RPBE predicts that diffusion of the interstitial H along the coincidence interface of C54 TiSi2(001) with Ti-terminated TiN(111) (matched at 7:19 surface cells, rotated by 4.2°, TiN strained by -3.1% and -3.6%, with a the shortest axis and c the longest) (remark: the same calculation in r2SCAN missed its lab check; an idealized interface; the host has moments that may be an artifact; not relaxed in its magnetic state; the interface was relaxed in a higher electronic state) has a defect segregation energy, E$_{seg}$, from the TiSi$_{2}$ bulk to the boundary (negative for attraction) of -1.02 eV.

RPBE predicts that diffusion of the interstitial N along the coincidence interface of C54 TiSi2(001) with N-terminated wurtzite AlN(000-1) (matched at 4:9 surface cells, rotated by 0.1°, AlN strained by 2.5% and 1.9%, with a the shortest axis and c the longest) (remark: the same calculation in r2SCAN missed its lab check; an idealized interface) has a defect segregation energy, E$_{seg}$, from the TiSi$_{2}$ bulk to the boundary (negative for attraction) of -1.99 eV.

RPBE gives C_i migration along the (113) twin boundary of C54-phase TiSi$_{2}$ (with a the shortest axis and c the longest) (remark: not checked against measurements) a defect segregation energy, E$_{seg}$, from the TiSi$_{2}$ bulk to the boundary (negative for attraction) of -1.78 eV.

DFT-PBEsol gives diffusion of the Ti vacancy along the coherent interface of C54 TiSi2(001) with O-terminated α-quartz SiO2(0001) (matched at 1:1 surface cells, rotated by 0.1°, SiO2 strained by -2.9% and -3.4%, with a the shortest axis and c the longest) (remark: the same calculation in r2SCAN missed its lab check; an idealized interface) a defect segregation energy, E$_{seg}$, from the TiSi$_{2}$ bulk to the boundary (negative for attraction) of -1.87 eV.